r2SCAN+rVV10 gives a Pb_In center in alpha-CuInSe2 (substitution level 1/8) a substitution energy of 1.19 eV.
r2SCAN meta-GGA predicts that a Fe_Si center in GeSiO4 (C2221, #20) (substitution level 1/4) (remark: doubtful: it includes the strain energy of another functional's geometry) has a substitution energy of 6.23 eV.
DFT-LDA predicts that a Ge_Sc center in ScGa2AlN4 (P-42m, #111) (substitution level 1/4) has a substitution energy of 3.71 eV.
DFT (PBEsol) gives a Mg_Al center in Ga2AlN2As (P3m1, #156) (substitution level 1/4) a substitution energy of -0.48 eV.
PBE+D3(BJ) predicts that an As_S center in LiGaS2 (I-42d, #122) (substitution level 1/16) (remark: doubtful: it includes the strain energy of another functional's geometry) has a substitution energy of 2.71 eV.
DFT (PBEsol) gives an In_Si center in Li2Si (R-3m, #166) (substitution level 1/8) a substitution energy of 0.36 eV.
vdW-DF2 predicts that Cu substituting for Cd in CdSnO3 (Pnma) (1 in 8) (remark: doubtful: it includes the strain energy of another functional's geometry) has a substitution energy of 2.26 eV.
AM05 gives an As_Pb center in Ga4PbSi (R3m, #160) (substitution level 1/4) (remark: doubtful: it includes the strain energy of another functional's geometry) a substitution energy of -0.44 eV.
AM05 predicts that a Ga_Sn center in Si2GeSn (R3m, #160) (substitution level 1/7) (remark: doubtful: it includes the strain energy of another functional's geometry) has a substitution energy of -0.16 eV.
PET-OMat-S (machine-learned potential) gives a N_S center (next to 1 Zr) in Pb2ZrTiO4S2 (I4mm, #107) (substitution level 1/6) a substitution energy of 2.47 eV.
PET-OMat-S (machine-learned potential) gives an As_S center (site 2 of 3) in NbWS3Se (P3m1, #156) (substitution level 1/12) (remark: doubtful: it includes the strain energy of another functional's geometry) a substitution energy of 1.59 eV.
vdW-DF-cx predicts that a Ta_W center (site 1 of 2) in WSiC2 (P3m1, #156) (substitution level 1/8) (remark: doubtful: it includes the strain energy of another functional's geometry) has a substitution energy of -0.94 eV.